Simulation summary

1. Nb3Zn in Pm-3n, neutral carbon interstitial defect, periodic cell with 32 atoms: DFT-r2SCAN density of states within about 0.4 eV of the Fermi level 0.987 states/eV per atom
2. CaYRhPd in F-43m, Au substituting for Pd, 1 in 8: DFT-HSE06 density of states within about 0.4 eV of the Fermi level 0.363 states/eV per atom
3. HfZrNb4Al8 in P4/mmm: revTPSS density of states within about 0.4 eV of the Fermi level 0.436 states/eV per atom
4. MgSc3O in Pm-3m, neutral oxygen vacancy, periodic cell with 40 atoms: DFT-PBEsol density of states within about 0.4 eV of the Fermi level 0.836 states/eV per atom
5. MnCo2Ge in P4/mmm, silicon on the germanium site, Si doping level: 12.5%: DFT-PBEsol density of states within about 0.4 eV of the Fermi level 0.461 states/eV per atom, spin polarisation near the Fermi level 50.59 %, net spin moment of the cell 40.01 μB, largest spin moment on one atom 2.983 μB
6. MoAs in P3m1: optPBE-vdW density of states within about 0.4 eV of the Fermi level 0.511 states/eV per atom
7. LaIrSb in P31m, neutral iridium vacancy (next to 6 La and 3 Sb), periodic cell with 27 atoms: BLYP density of states within about 0.4 eV of the Fermi level 0.510 states/eV per atom
8. Pt7Ni2 in P-31m, Fe substituting for Ni, 1 in 6: r2SCAN+rVV10 density of states within about 0.4 eV of the Fermi level 0.865 states/eV per atom, spin polarisation near the Fermi level -28.31 %, net spin moment of the cell 15.55 μB, largest spin moment on one atom 3.563 μB